Calculations on bis(ethylcyclopentadienyl)ruthenium adsorbed on a full inhibitor layer of butyltrihydroxysilane (bound by Si(nBu)(OH)3 → SiC4H11O3* + H*; 2.8 per nm²) on methylated amorphous SiO2 (a model of SiOCH), with 2.8 Si-CH3 and 1.4 OH per nm² (1.45 nm² cell, gas at 10 Pa) with transition-state theory on optB88-vdW//r²SCAN+rVV10 (remark: not checked against measurements; one patch of a glass that a learned potential made; the slab may have a lower form; with estimated vibrations) yield a log10 of the equilibrium fractional coverage by the intact molecule, ignoring reactions (250 °C) of -4.7.

With r2SCAN, we obtain for a stack of amorphous Al2O3 between Mo(110) electrodes with 6.2 more O per nm² (interface 2) (remark: one small model of the interface; the same calculation in HSE06 failed its lab check on electron barriers) a hole barrier from the Fermi level to the oxide's VBM of 2.98 eV.